Computed values

CaAuSn (Imm2) / Ziman's formula (on r²SCAN's electron-phonon coupling, with PBEsol's spin-orbit correction) / rise of the phonon-limited resistivity with temperature at 300 K in r2SCAN, with any correction for spin-orbit coupling 0.346 % per K
Bi3Np (I4/mmm, no. 139) / DFT (r2SCAN) / density 11.79 g/cm³ / cohesive energy 3.12 eV/atom / states at Fermi level 0.71 per eV per atom
MgNi4Sc3 (R-3m, no. 166) / DFT (r2SCAN) / root-mean-square Fermi velocity 5.24 10⁵ m/s / plasma frequency along a 5.50 eV / plasma frequency along b 5.50 eV / plasma frequency along c 5.42 eV
B2HoNi5 (Immm, no. 71) / DFT (r2SCAN) / resistivity at 300 K 16.3 μΩ cm